Crystal & Space group & System & Method & Result \\
\hline
rock-salt TiC & Fm-3m & +2.4% biaxial strain in the (001) plane, other dimensions held & MEAM (force field) & strain energy 22.55 meV/atom; avg. in-plane stress (+ = tension) 13.13 GPa \\
Ruddlesden-Popper Ba2SnO4 & I4/mmm & -0.8% uniaxial strain along [001] & optB88-vdW & strain energy 0.536 meV/atom; longitudinal stress in uniaxial tension (+) or compression (−) -1.254 GPa \\
GaBAs$_{2}$ & P$\bar{4}$m2 & ε$_{biax}$ = -2.4% in the (001) plane & MS2 & strain energy 13.21 meV/atom; avg. in-plane stress (+ = tension) -5.008 GPa \\
LiNO3 & R-3c, #167 & +1.6% biaxial strain in the (0001) plane & PET-OMAD-S (machine-learned potential) & strain energy 1.832 meV/atom; avg. in-plane stress (+ = tension) 1.843 GPa \\
SnGeSi$_{4}$ & I$\bar{4}$m2 & ε$_{biax}$ = +4.5% in the (001) plane & PET-OMAD-S (machine-learned potential) & strain energy 28.53 meV/atom; avg. in-plane stress (+ = tension) 4.344 GPa \\
B3 ZnO & - & uniaxial strain ∥ [111]: -4.5% & Tersoff (force field) & strain energy 11.09 meV/atom; longitudinal stress in uniaxial tension (+) or compression (−) -6.319 GPa \\
B2AsSb & P-4m2 & +2.4% biaxial strain in the (001) plane & LAK & strain energy 14.22 meV/atom; avg. in-plane stress (+ = tension) 5.606 GPa \\
alpha-Mg$_{3}$Sb$_{2}$ & - & uniaxial strain ∥ [11$\bar{2}$0]: -1% & MACE-MPA-0 (machine-learned potential) & strain energy 0.361 meV/atom; longitudinal stress in uniaxial tension (+) or compression (−) -0.432 GPa \\
AlB2-type TaB$_{2}$ & P6/mmm & ε$_{biax}$ = -2% in the (11$\bar{2}$0) plane & PET-MAD-S 1.6 (machine-learned potential) & strain energy 13.13 meV/atom; avg. in-plane stress (+ = tension) -11.72 GPa \\
tetragonal GeO$_{2}$ & - & ε$_{biax}$ = +3% in the (001) plane & MACE-MPA-0 (machine-learned potential) & strain energy 15.19 meV/atom; avg. in-plane stress (+ = tension) 7.623 GPa \\
zinc-blende AlP & - & ε$_{biax}$ = -1% in the (001) plane & r2SCAN meta-GGA & strain energy 1.828 meV/atom; avg. in-plane stress (+ = tension) -1.438 GPa \\
rock-salt YSe & Fm-3m & -2% biaxial strain in the (001) plane & PET-MAD-S 1.6 (machine-learned potential) & strain energy 12.59 meV/atom; avg. in-plane stress (+ = tension) -4.473 GPa \\